Formula, Symmetry, Theory, Result
Sc4Cu3In, R-3m, r²SCAN, bulk resistivity times mean free path along the axis where the product is largest 11.8 ×10⁻¹⁶ Ω m²
LaPdSn5, "P4/mmm, No. 123", r²SCAN, bulk resistivity times mean free path along the axis where the product is largest 15.3 ×10⁻¹⁶ Ω m²
BiNiO3, R-3, r2SCAN+U, bulk resistivity times mean free path along the axis where the product is largest 94.9 ×10⁻¹⁶ Ω m²; current spin polarisation P 79 %
SrAgAuZn2, "Imm2, No. 44", r²SCAN, bulk resistivity times mean free path along the axis where the product is largest 18.6 ×10⁻¹⁶ Ω m²
Ba2AgAl7, "P-4m2, No. 115", r²SCAN, bulk resistivity times mean free path along the axis where the product is largest 41.8 ×10⁻¹⁶ Ω m²
SrPdCuP2, "I-4m2, No. 119", r²SCAN, bulk resistivity times mean free path along the axis where the product is largest 19.9 ×10⁻¹⁶ Ω m²
Sc3Co, "Cmcm, No. 63", r²SCAN, bulk resistivity times mean free path along the axis where the product is largest 47.9 ×10⁻¹⁶ Ω m²; current spin polarisation P 57 %
Ti3SiC, "Pnma, No. 62", r²SCAN, bulk resistivity times mean free path along the axis where the product is largest 39.6 ×10⁻¹⁶ Ω m²
Ca2YIn, "P4mm, No. 99", r²SCAN, bulk resistivity times mean free path along the axis where the product is largest 32.0 ×10⁻¹⁶ Ω m²; current spin polarisation P -15 %
Sc2IrPt3Sn4, "P-4m2, No. 115", r²SCAN, bulk resistivity times mean free path along the axis where the product is largest 19.4 ×10⁻¹⁶ Ω m²
Sc2Ni2Zn3, C2/m, r²SCAN, bulk resistivity times mean free path along the axis where the product is largest 24.3 ×10⁻¹⁶ Ω m²
YSc3Pt2, "Pmc21, No. 26", r²SCAN, bulk resistivity times mean free path along the axis where the product is largest 36.4 ×10⁻¹⁶ Ω m²
Pd2Cu2Ag2Au, "C2/m, No. 12", r²SCAN, bulk resistivity times mean free path along the axis where the product is largest 14.4 ×10⁻¹⁶ Ω m²
CaZr3N4, "P63/mmc, No. 194", r²SCAN, bulk resistivity times mean free path along the axis where the product is largest 27.9 ×10⁻¹⁶ Ω m²
Y5RhS4, "I4/mmm, No. 139", r²SCAN, bulk resistivity times mean free path along the axis where the product is largest 38.8 ×10⁻¹⁶ Ω m²
La3Y2, "R-3m, No. 166", r²SCAN, bulk resistivity times mean free path along the axis where the product is largest 24.3 ×10⁻¹⁶ Ω m²; current spin polarisation P -6 %